{"compound": "Co3Ga4", "space_group": "R-3m, rhombohedral", "method": "r2SCAN meta-GGA", "shear modulus G [GPa]": 76, "Young modulus [GPa]": 194}
{"compound": "Y7TaPd40Sn8", "space_group": "I4/mmm", "method": "r2SCAN meta-GGA", "shear modulus G [GPa]": 52, "Young modulus [GPa]": 138}
{"compound": "Heusler Co2TiGe", "method": "r2SCAN meta-GGA", "shear modulus G [GPa]": 99, "Young modulus [GPa]": 256}
{"compound": "BaZr4S8", "space_group": "R-3m, rhombohedral", "method": "r2SCAN meta-GGA", "shear modulus G [GPa]": 26, "Young modulus [GPa]": 64}
{"compound": "TaVO4", "space_group": "I41md, tetragonal", "method": "r²SCAN+rVV10", "shear modulus G [GPa]": 108, "Young modulus [GPa]": 280}
{"compound": "Tm2Mn2Co15", "space_group": "R-3m, rhombohedral", "method": "r2SCAN meta-GGA", "shear modulus G [GPa]": 66, "Young modulus [GPa]": 174}
{"compound": "Sc4Pt3Ga", "space_group": "Im-3m", "method": "r2SCAN meta-GGA", "shear modulus G [GPa]": 47, "Young modulus [GPa]": 125}
{"compound": "CuScSnS3", "space_group": "Cmc21, orthorhombic", "method": "r2SCAN meta-GGA", "shear modulus G [GPa]": 32, "Young modulus [GPa]": 77}